Simulation summary

a-In–Ga–Zn–O with cation ratio In:Ga:Zn = 3:1:1, O atom (neighbours In at 2.13 Å (which has 5 O), In at 2.13 Å (6 O), In at 2.14 Å (6 O), In at 2.35 Å (5 O)), pristine, quenched model 8, 1 eV broadening, energies calibrated against the measured ZnO peak by LAK with a full core hole on r2SCAN geometries (remark: such values missed their lab check; a learned potential made the glass) => O K-edge absorption onset at a cross section of 0.25 Mb 531.72 eV, center of mass of the O K-edge XAS spectrum between 528 and 548 eV 538.16 eV, photon energy of the 1st of 2 absorption maxima at the oxygen K edge 533.1 eV, position of the 2nd of 2 oxygen K-edge absorption peaks 538.5 eV
amorphous Ga-Zn oxide (Ga:Zn = 1:2), O atom (neighbours Zn at 1.92 Å (which has 4 O), Zn at 1.93 Å (4 O), Zn at 1.95 Å (5 O), Zn at 2.07 Å (5 O)), defect-free, quenched sample 6, 1 eV broadening, energy scale calibrated to ZnO's measured peak by r2SCAN with half a core hole (remark: such values missed their lab check; a learned potential made the glass) => O K-edge absorption onset at a cross section of 0.25 Mb 532.08 eV, center of mass of the O K-edge XAS spectrum between 528 and 548 eV 539.20 eV, photon energy of the 1st of 4 absorption maxima at the oxygen K edge 534.2 eV, position of the 2nd of 4 oxygen K-edge absorption peaks 538.2 eV, position of the 3rd of 4 oxygen K-edge X-ray absorption peaks 540.2 eV, E_peak (O K-edge XAS, peak 4 of 4) 543.1 eV
amorphous Ga-Zn oxide (Ga:Zn = 2:1), mean spectrum of 8 random O atoms, defect-free, quenched sample 8, 1 eV broadening, energy scale calibrated to ZnO's measured peak by r2SCAN with half a core hole (remark: such values missed their lab check; a learned potential made the glass) => O K-edge absorption onset at a cross section of 0.25 Mb 532.73 eV, center of mass of the O K-edge XAS spectrum between 528 and 548 eV 539.24 eV, photon energy of the 1st of 2 absorption maxima at the oxygen K edge 536.0 eV, position of the 2nd of 2 oxygen K-edge absorption peaks 538.3 eV
a-In–Ga–Zn–O with cation ratio In:Ga:Zn = 3:2:1, O atom (neighbours Ga at 1.86 Å (which has 4 O), In at 2.19 Å (6 O), In at 2.36 Å (6 O), In at 2.54 Å (6 O)), pristine, quenched model 8, 1 eV broadening, energies calibrated against the measured ZnO peak by LAK with a full core hole on r2SCAN geometries (remark: such values missed their lab check; a learned potential made the glass) => O K-edge absorption onset at a cross section of 0.25 Mb 531.72 eV, center of mass of the O K-edge XAS spectrum between 528 and 548 eV 538.17 eV, photon energy of the 1st of 3 absorption maxima at the oxygen K edge 533.9 eV, position of the 2nd of 3 oxygen K-edge absorption peaks 536.5 eV, position of the 3rd of 3 oxygen K-edge X-ray absorption peaks 544.8 eV
amorphous In-Ga oxide (In:Ga = 1:5), O atom (neighbours Ga at 1.84 Å (which has 4 O), Ga at 1.88 Å (6 O), Ga at 1.98 Å (6 O)), defect-free, quenched sample 3, rearranged to a lower form, 1 eV broadening, energy scale calibrated to ZnO's measured peak by r2SCAN with a full core hole (remark: such values missed their lab check; a learned potential made the glass) => O K-edge absorption onset at a cross section of 0.25 Mb 532.70 eV, center of mass of the O K-edge XAS spectrum between 528 and 548 eV 539.23 eV, photon energy of the 1st of 2 absorption maxima at the oxygen K edge 535.0 eV, position of the 2nd of 2 oxygen K-edge absorption peaks 540.0 eV
a-In-Zn-O (cation ratio In:Zn = 1:5), O atom (neighbours Zn at 1.95 Å (which has 4 O), Zn at 1.96 Å (4 O), Zn at 1.96 Å (4 O), Zn at 1.99 Å (4 O)), sample from quench run 1, no defects, structurally rearranged to lower energy, line broadening of 1 eV, absolute energy scale set by the measured peak of ZnO by r2SCAN with a full core hole (remark: such values missed their lab check; a learned potential made the glass) => O K-edge absorption onset at a cross section of 0.25 Mb 532.57 eV, center of mass of the O K-edge XAS spectrum between 528 and 548 eV 538.52 eV, photon energy of the 1st of 2 absorption maxima at the oxygen K edge 535.4 eV, position of the 2nd of 2 oxygen K-edge absorption peaks 543.8 eV
a-In-Ga-O (cation ratio In:Ga = 2:1), O atom (neighbours Ga at 1.86 Å (which has 4 O), Ga at 1.92 Å (4 O), Ga at 1.95 Å (5 O)), pristine, quenched model 1, 1 eV broadening, energies calibrated against the measured ZnO peak by r2SCAN with a full core hole (remark: such values missed their lab check; a learned potential made the glass) => O K-edge absorption onset at a cross section of 0.25 Mb 532.93 eV, center of mass of the O K-edge XAS spectrum between 528 and 548 eV 538.61 eV, photon energy hν of the single maximum in the O K-edge photoabsorption cross-section 535.3 eV
a-In–Ga–Zn–O with cation ratio In:Ga:Zn = 2:3:1, O atom (neighbours Zn at 1.88 Å (which has 4 O), In at 2.07 Å (5 O), In at 2.09 Å (6 O)), pristine, quenched model 4, 1 eV broadening, energies calibrated against the measured ZnO peak by r2SCAN with a full core hole (remark: such values missed their lab check; a learned potential made the glass) => O K-edge absorption onset at a cross section of 0.25 Mb 531.50 eV, center of mass of the O K-edge XAS spectrum between 528 and 548 eV 538.54 eV, photon energy of the 1st of 4 absorption maxima at the oxygen K edge 533.4 eV, position of the 2nd of 4 oxygen K-edge absorption peaks 536.8 eV, position of the 3rd of 4 oxygen K-edge X-ray absorption peaks 540.5 eV, E_peak (O K-edge XAS, peak 4 of 4) 543.7 eV
a-Ga-Zn-O (cation ratio Ga:Zn = 1:5), O atom (neighbours Zn at 1.88 Å (which has 4 O), Zn at 1.90 Å (4 O), Ga at 1.98 Å (5 O)), pristine, quenched model 6, 1 eV broadening, energies calibrated against the measured ZnO peak by r2SCAN with half a core hole (remark: such values missed their lab check; a learned potential made the glass) => O K-edge absorption onset at a cross section of 0.25 Mb 531.48 eV, center of mass of the O K-edge XAS spectrum between 528 and 548 eV 538.86 eV, photon energy of the 1st of 4 absorption maxima at the oxygen K edge 533.8 eV, position of the 2nd of 4 oxygen K-edge absorption peaks 539.0 eV, position of the 3rd of 4 oxygen K-edge X-ray absorption peaks 544.4 eV, E_peak (O K-edge XAS, peak 4 of 4) 547.1 eV
amorphous InGaZnO4 (cooled at 270 K/ps), O atom (neighbours Zn at 1.96 Å (which has 4 O), In at 2.10 Å (4 O), In at 2.24 Å (6 O), In at 2.37 Å (6 O)), defect-free, quenched sample 6, 1 eV broadening, energy scale calibrated to ZnO's measured peak by LAK with a full core hole on r2SCAN geometries (remark: such values missed their lab check; a learned potential made the glass) => O K-edge absorption onset at a cross section of 0.25 Mb 531.58 eV, center of mass of the O K-edge XAS spectrum between 528 and 548 eV 538.00 eV, photon energy hν of the single maximum in the O K-edge photoabsorption cross-section 534.8 eV
amorphous Ga2O3, O atom (neighbours Ga at 1.85 Å (which has 4 O), Ga at 1.88 Å (4 O), Ga at 1.92 Å (5 O)), pristine, quenched model 8, 1 eV broadening, energies calibrated against the measured ZnO peak by r2SCAN with half a core hole (remark: such values missed their lab check; a learned potential made the glass) => O K-edge absorption onset at a cross section of 0.25 Mb 533.22 eV, center of mass of the O K-edge XAS spectrum between 528 and 548 eV 539.31 eV, photon energy of the 1st of 3 absorption maxima at the oxygen K edge 536.3 eV, position of the 2nd of 3 oxygen K-edge absorption peaks 538.1 eV, position of the 3rd of 3 oxygen K-edge X-ray absorption peaks 546.6 eV
a-In-Ga-O (cation ratio In:Ga = 1:1), O atom (of a hydroxyl; neighbours Ga at 1.83 Å (which has 4 O), In at 2.16 Å (6 O), In at 2.26 Å (7 O); H at 1.110 Å; 1.11 Å from the defect) at interstitial H (charge +1; as a hydroxyl; nearest metals Ga at 2.4 Å, Ga at 2.5 Å, In at 2.6 Å, In at 2.6 Å and In at 2.7 Å), 1 eV broadening applied, energy calibrant: measured ZnO peak by r2SCAN with a full core hole (remark: such values missed their lab check; a learned potential made the glass) => O K-edge absorption onset at a cross section of 0.25 Mb 533.46 eV, center of mass of the O K-edge XAS spectrum between 528 and 548 eV 540.04 eV, photon energy of the 1st of 3 absorption maxima at the oxygen K edge 535.0 eV, position of the 2nd of 3 oxygen K-edge absorption peaks 538.6 eV, position of the 3rd of 3 oxygen K-edge X-ray absorption peaks 541.2 eV
a-In-Zn-O (cation ratio In:Zn = 1:1), O atom (neighbours Zn at 1.93 Å (which has 4 O), In at 2.06 Å (5 O), In at 2.19 Å (6 O), In at 2.52 Å (5 O)), sample from quench run 6, no defects, structurally rearranged to lower energy, line broadening of 1 eV, absolute energy scale set by the measured peak of ZnO by r2SCAN with a full core hole (remark: such values missed their lab check; a learned potential made the glass) => O K-edge absorption onset at a cross section of 0.25 Mb 530.87 eV, center of mass of the O K-edge XAS spectrum between 528 and 548 eV 538.31 eV, photon energy of the 1st of 3 absorption maxima at the oxygen K edge 532.5 eV, position of the 2nd of 3 oxygen K-edge absorption peaks 534.1 eV, position of the 3rd of 3 oxygen K-edge X-ray absorption peaks 538.8 eV
a-In–Ga–Zn–O with cation ratio In:Ga:Zn = 1:3:2, O atom (neighbours Ga at 1.81 Å (which has 4 O), Zn at 1.95 Å (4 O), In at 2.11 Å (5 O)), pristine, quenched model 7, 1 eV broadening, energies calibrated against the measured ZnO peak by r2SCAN with half a core hole (remark: such values missed their lab check; a learned potential made the glass) => O K-edge absorption onset at a cross section of 0.25 Mb 531.98 eV, center of mass of the O K-edge XAS spectrum between 528 and 548 eV 538.89 eV, photon energy of the 1st of 3 absorption maxima at the oxygen K edge 533.8 eV, position of the 2nd of 3 oxygen K-edge absorption peaks 538.3 eV, position of the 3rd of 3 oxygen K-edge X-ray absorption peaks 541.8 eV
a-Ga-Zn-O (cation ratio Ga:Zn = 1:1), O atom (neighbours Ga at 1.89 Å (which has 4 O), Ga at 1.90 Å (4 O), Zn at 2.14 Å (4 O), Zn at 2.28 Å (5 O)), pristine, quenched model 4, 1 eV broadening, energies calibrated against the measured ZnO peak by r2SCAN with a full core hole (remark: such values missed their lab check; a learned potential made the glass) => O K-edge absorption onset at a cross section of 0.25 Mb 532.73 eV, center of mass of the O K-edge XAS spectrum between 528 and 548 eV 538.32 eV, photon energy of the 1st of 2 absorption maxima at the oxygen K edge 535.2 eV, position of the 2nd of 2 oxygen K-edge absorption peaks 537.6 eV
a-In-Zn-O (cation ratio In:Zn = 2:1), O atom (neighbours Zn at 2.02 Å (which has 4 O), In at 2.20 Å (6 O), In at 2.20 Å (5 O), In at 2.34 Å (6 O)), pristine, quenched model 6, 1 eV broadening, energies calibrated against the measured ZnO peak by LAK with a full core hole on r2SCAN geometries (remark: such values missed their lab check; a learned potential made the glass) => O K-edge absorption onset at a cross section of 0.25 Mb 531.30 eV, center of mass of the O K-edge XAS spectrum between 528 and 548 eV 537.97 eV, photon energy of the 1st of 3 absorption maxima at the oxygen K edge 533.9 eV, position of the 2nd of 3 oxygen K-edge absorption peaks 536.8 eV, position of the 3rd of 3 oxygen K-edge X-ray absorption peaks 538.8 eV